DFT results

Task: estimate the HSE06 on r2SCAN geometries result for brittle cleavage along a (10-10) sheet of Se solutes occupying N lattice sites in aluminum nitride AlN (#186) (wurtzite structure, 1.62 Se per nm² or 1 per 4 primitive cells of the plane, neutral cell, cut between atomic planes 1.79 Å apart, with Al and N outermost on both sides) (remark: not checked against measurements; may depend on the slab's thickness).
Answer: change in relaxed cleavage energy per selenium atom (energy of segregation from the crystal to the cleaved surface, negative means embrittlement) -5.30 eV, change in relaxed work of separation ΔW_sep/W_sep,0 relative to the pure crystal -29.4 % and relaxed work of separation W_sep (both surfaces combined) 3.30 J/m^2